Calculated properties

Q: What does PBEsol give for a (100)-oriented W2Mo8Cr surface (space group C2/m) (film 7.6 angstroms in thickness)?
A: The DOS within ~0.2 eV of E_F is 0.976 states/eV per atom.

Q: What does HSE06 give for the (110) surface of C49 TiSi2 (space group Cmcm) (6.8 Å film) (remark: doubtful)?
A: The DOS within ~0.2 eV of E_F is 0.348 states/eV per atom.

Q: What does PBEsol+SOC give for OsO2Cl2 (space group I4/mmm)?
A: The DOS within ~0.2 eV of E_F is 0.807 states/eV per atom and the highest spin moment of any atom is 0.024 Bohr magnetons.

Task: estimate the HSE06 result for the (010) surface of YNbN2 (space group Pnma) (8.1 Å film).
Answer: DOS within ~0.2 eV of E_F 0.239 states/eV per atom